DFT results

With HSE06, we obtain for a complex of a Mg atom occupying an Al lattice site and a N-site vacancy (Mg_Al–V_N) in AlN (charge +1, spin 1/2, about Cs symmetry, nucleus: Al with 3 N at 1.83 to 1.85 Å, with the most spin, mean of 2 alike) (remark: the isotropic part lacks core polarization) an isotropic component of the aluminum-27 hyperfine interaction of 59.5 MHz and a ²⁷Al dipolar hyperfine coupling b (A∥ = a_iso + 2b) of 13.6 MHz.

Calculations on a complex of a C atom occupying an O lattice site and a Cl atom occupying an O lattice site (C_O–Cl_O) in alpha-Al2O3 (charge 0, spin 1/2, about C1 symmetry, nucleus: Al with 5 O at 1.78 to 2.03 Å and 1 Cl at 2.28 Å, 4.86 Å from the atom with the most spin) with r2SCAN on HSE06 geometries (remark: the isotropic part lacks core polarization) yield an isotropic component of the aluminum-27 hyperfine interaction of 22.1 MHz and a ²⁷Al dipolar hyperfine coupling b (A∥ = a_iso + 2b) of 2.22 MHz.

With DD-PBE0 on HSE06 geometries, we obtain for a complex of an Al atom occupying a Zr lattice site and a W atom occupying a Hf lattice site (Al_Zr–W_Hf) in ordered Hf0.5Zr0.5O2 in No. 7 (polar orthorhombic phase, Hf and Zr in alternate (001) planes, charge -2, spin 3/2, about C1 symmetry, nucleus: Al with 6 O at 1.87 to 2.08 Å, part of the defect, 3.62 Å from the atom with the most spin) (remark: the isotropic part lacks core polarization) an isotropic component of the aluminum-27 hyperfine interaction of 12.6 MHz and a ²⁷Al dipolar hyperfine coupling b (A∥ = a_iso + 2b) of 0.83 MHz.

Calculations on a complex of an Al atom occupying a Si lattice site and a B atom occupying a Si lattice site (Al_Si–B_Si) in HfSiO4 in No. 141 (charge -1, spin 1/2, about Cs symmetry, nucleus: Al with 4 O at 1.72 to 1.73 Å, part of the defect, 3.2 Å from the atom with the most spin) with HSE06 (remark: the isotropic part lacks core polarization) yield an isotropic component of the aluminum-27 hyperfine interaction of -1.32 MHz and a ²⁷Al dipolar hyperfine coupling b (A∥ = a_iso + 2b) of 0.48 MHz.

Calculations on Al on Y's site next to N on O's site in cubic Y2O3 in Ia-3 (charge 0, spin 1/2, on the Y site with 6 O at a mean 2.28 Å, about C1 symmetry, nucleus: Al with 3 O at 1.84 to 1.88 Å and 1 N at 1.95 Å, part of the defect, 1.95 Å from the atom with the most spin) with r2SCAN on HSE06 geometries (remark: the isotropic part lacks core polarization) yield an isotropic component of the aluminum-27 hyperfine interaction of -36.8 MHz and a ²⁷Al dipolar hyperfine coupling b (A∥ = a_iso + 2b) of -0.59 MHz.

With HSE06, we obtain for Al on C's site next to a vacancy of C in C in Fd-3m (charge 0, spin 1/2, about Cs symmetry, nucleus: Al with 6 C at 1.98 to 2.06 Å, part of the defect, 2.06 Å from the atom with the most spin) (remark: the isotropic part lacks core polarization) an isotropic component of the aluminum-27 hyperfine interaction of -82.3 MHz and a ²⁷Al dipolar hyperfine coupling b (A∥ = a_iso + 2b) of 1.94 MHz.